{"formula": "Y4MgS7", "sg": "No. 8", "xc": "BSE on r2SCAN", "linear dichroism at the S 1s absorption edge [Mb]": 0.08, "E_CBM − E_peak for the first S K-edge XANES peak (BSE) [eV]": -3.3}
{"formula": "GeSeS", "sg": "P21/c", "xc": "BSE on r2SCAN", "linear dichroism at the S 1s absorption edge [Mb]": 0.46, "E_CBM − E_peak for the first S K-edge XANES peak (BSE) [eV]": 0.9}
{"formula": "GeSb4S7", "sg": "No. 164", "xc": "BSE on r2SCAN", "linear dichroism at the S 1s absorption edge [Mb]": 0.21, "E_CBM − E_peak for the first S K-edge XANES peak (BSE) [eV]": -0.7}
{"formula": "ScSbS3", "sg": "No. 11", "xc": "BSE on r2SCAN", "linear dichroism at the S 1s absorption edge [Mb]": 0.48, "E_CBM − E_peak for the first S K-edge XANES peak (BSE) [eV]": -0.4}
{"formula": "magnesium thioaluminate (MgAl2S4)", "sg": "No. 62", "xc": "BSE on r2SCAN", "linear dichroism at the S 1s absorption edge [Mb]": 0.10, "E_CBM − E_peak for the first S K-edge XANES peak (BSE) [eV]": -2.8}
{"formula": "Ag2AlBS4", "sg": "No. 82", "xc": "BSE on r2SCAN", "linear dichroism at the S 1s absorption edge [Mb]": 0.08, "E_CBM − E_peak for the first S K-edge XANES peak (BSE) [eV]": -0.5}
{"formula": "Cd4SeS3", "sg": "No. 31", "xc": "BSE on r2SCAN", "linear dichroism at the S 1s absorption edge [Mb]": 0.04, "E_CBM − E_peak for the first S K-edge XANES peak (BSE) [eV]": -1.5}
{"formula": "Li9NS3", "sg": "No. 221", "xc": "BSE on r2SCAN", "linear dichroism at the S 1s absorption edge [Mb]": 0.00, "E_CBM − E_peak for the first S K-edge XANES peak (BSE) [eV]": -1.9}
{"formula": "PrSmS3", "sg": "No. 62", "xc": "BSE on r2SCAN", "linear dichroism at the S 1s absorption edge [Mb]": 0.08, "E_CBM − E_peak for the first S K-edge XANES peak (BSE) [eV]": -3.3}
{"formula": "Dy4MgS7", "sg": "No. 12", "xc": "BSE on r2SCAN", "linear dichroism at the S 1s absorption edge [Mb]": 0.07, "E_CBM − E_peak for the first S K-edge XANES peak (BSE) [eV]": -4.2}
{"formula": "Rb2S", "sg": "Pnma", "xc": "BSE on r2SCAN", "linear dichroism at the S 1s absorption edge [Mb]": 0.07, "E_CBM − E_peak for the first S K-edge XANES peak (BSE) [eV]": -0.3}
{"formula": "IrSbS", "sg": "No. 29", "xc": "BSE on r2SCAN", "linear dichroism at the S 1s absorption edge [Mb]": 0.06, "E_CBM − E_peak for the first S K-edge XANES peak (BSE) [eV]": -0.6}